When the (100) surface of Ag2TlAsS4 (I222) (10.0 Å film) is calculated with hybrid DFT (HSE06), the calculated band-gap energy is 2.20 eV.

We ran r2SCAN+SOC on the Hf₂TiRh₃ (110) surface (P4/mmm) (film thickness 8.7 Å) and found that its E_vac − EF is 4.12 eV.

When a 2D slab of HfSnPtS₆ (P312) (1-layer-thick film) is calculated with rVV10, the E_vac − E_CBM is 5.22 eV.

We ran LAK on a neutral H interstitial in MgCdSSe (P3m1) (48-atom cell, from the pure elements) (remark: doubtful: it includes the strain energy of another functional's geometry) and found that its formation enthalpy is 2.27 eV.

We ran DFT (r2SCAN) on Mg2Rh3In (P4/mmm) and found that its unit-cell parameter a is 3.140 Å and its c-axis length is 9.335 Å.

When the Cs₂IrOCl₅ (001) surface (Cmcm) (film thickness 12.9 Å) is calculated with DFT (r2SCAN), the total magnetic moment per atom is 0.22 μ_B/atom.

When Au₂CuAgS₈ (P2) is calculated with PET-OMat-S (machine-learned potential), the bulk modulus K is 36 GPa.

We ran r2SCAN+SOC on ScAl₂Si (I4̄m2) and found that its average DOS within approximately ±0.4 eV of the Fermi level is 0.334 states/eV per atom.

When the Ta₂Al (001) surface (I4₁/amd) (film thickness 6.5 Å) is calculated with MACE-MPA-0 (machine-learned potential), the specific surface energy is 1.69 J m⁻².

We ran optB88-vdW on Mo substituting for V in rutile VO2 (P42/mnm) (1 in 8) (remark: doubtful: it includes the strain energy of another functional's geometry) and found that its substitutional energy is 1.73 eV.

We ran DFT (r2SCAN) on the (110) surface of In2PSb (Amm2) (9.1 Å film) and found that its average DOS within approximately ±0.2 eV of the Fermi level is 0.256 states/eV per atom.

When Cs₂RbNbOF₅ (I4mm) is calculated with DFT (r2SCAN), the unit-cell parameter a is 6.674 Å and the c-axis length is 9.358 Å.

We ran DFT (r2SCAN) on the (110) surface of Co2P2O7 (C2/m) (15.0 Å film) (remark: doubtful: the cell isn't fully relaxed) and found that its calculated band-gap energy is 1.50 eV.

When IrCo₂Al₃ (P4/mmm) is calculated with DFT (PBEsol), the unit-cell parameter a is 2.894 Å and the c-axis length is 8.601 Å.

We ran DFT (LDA) on HfTaPtS₆ (Cm) and found that its average DOS within approximately ±0.4 eV of the Fermi level is 0.412 states/eV per atom.

We ran PET-MAD-S 1.6 (machine-learned potential) on Sr₂AgZn (Pm) and found that its V/N is 31.4 A^3/atom.